At the r2SCAN+rVV10 level, triclinic C4H18Cl6Hg3N2O2S2 [P-1, no. 2] shows a formation enthalpy of -0.57 eV atom⁻¹.
According to DFT-r2SCAN, the 119Sn Mössbauer resonance in cubic CrCu4Sn [F-43m, no. 216] has a Sn isomer shift relative to CaSnO3 or SnO2 of 1.46 mm/s and a Sn quadrupole splitting of 0.00 mm/s.
According to DFT-r2SCAN, monoclinic CaZn11Al [C2/m, no. 12] has an elastic stiffness C44 of 72.3 GPa, an elastic stiffness C55 of 57.7 GPa, an elastic stiffness C66 of 57.9 GPa, an elastic stiffness C15 of -0.9 GPa, an elastic stiffness C25 of -0.1 GPa and an elastic stiffness C35 of 0.4 GPa.
According to r2SCAN+rVV10 shifted to the HSE06 gap, orthorhombic C11H12Cl2N2S2 [Fdd2, no. 43] has an optical absorption edge at 1 μm⁻¹ (direct transitions only) of 3.87 eV, a theoretical onset–gap separation (E_onset − E_gap) of 0.05 eV, an optical absorption edge at 10 μm⁻¹ (direct transitions only) of 3.89 eV, a direct-transition absorption coefficient α(589 nm) of 0.00 per μm and a limiting efficiency of a 0.5-micrometre-thick solar cell based on the direct absorption spectrum of 0.1 %.
At the DFT-r2SCAN level, rhombohedral Li3SrCrN3 [R-3, no. 148] shows a net magnetic moment μ of 0.00 Bohr magnetons per atom.
At the DFT-r2SCAN level, orthorhombic CoZnGa [Pmmm, no. 47] shows a mean Bader basin volume V_Bader of Co of 13.0 Å³, a mean Bader basin volume V_Bader of Zn of 15.2 Å³ and a mean Bader basin volume V_Bader of Ga of 15.8 Å³.
At the DFT-r2SCAN level, monoclinic CrSbSe [P21/c, no. 14] shows a Sb quadrupolar coupling constant CQ (absolute value) of 708 MHz, a highest ν_NQR(Sb) of 211 MHz, a Se-site Vzz of 17.9 ×10²¹ V/m² and a Se-site field-gradient asymmetry parameter of 0.29.
At the DFT-r2SCAN level, tetragonal La5Au2In [I4/mcm, no. 140] shows a plasma energy ħω_p of 2.22 eV, a Fermi velocity vF (rms) of 2.46 ×10⁵ m/s, a product of resistivity and mean free path of 26.8 ×10⁻¹⁶ Ω m², a minimum unscreened plasma frequency of 2.20 eV, a maximum Drude plasma frequency of 2.23 eV and a product of bulk resistivity and mean free path (ρ0λ) along the optimal axis of 26.4 ×10⁻¹⁶ Ω m².